DFT results

Crystal  Case  Theory  Remark  ¹⁷O C_Q [MHz]  EFG asymmetry parameter η
amorphous InGaZnO4 cooled from the melt at 270 K/ps  O atom (bonded to 1 In, 1 Ga and 1 Zn; 3.92 Å from the defect) at an O vacancy (charge 0; the missing O was bonded to 2 In and 2 Zn; nearest metals Zn at 1.5 Å, Zn at 1.9 Å, In at 1.9 Å, In at 2.4 Å and Ga at 3.5 Å)  r²SCAN  such values missed their lab check; a learned potential made the glass; the sign means little, as η is near 1  -5.01  0.96